PET-MAD-S 1.6 (machine-learned potential) gives MgZr<sub>2</sub>N (11-20) in R3m, #160 (film thickness 4.9 Å) a specific surface energy of 1.71 J/m². r2SCAN gives the (010) surface of Pd5Au4Ag2 in P-1 (14.5 Å film) a specific surface energy of 1.43 J/m². r2SCAN gives LiSbS (100) in P2<sub>1</sub>/m, #11 (film thickness 8.8 Å) a specific surface energy of 0.26 J/m². optPBE-vdW predicts that Mg<sub>3</sub>PtPd (010) in Cmcm, #63 (film thickness 15.9 Å) (remark: doubtful: it includes the strain energy of another functional's geometry) has a specific surface energy of 0.69 J/m².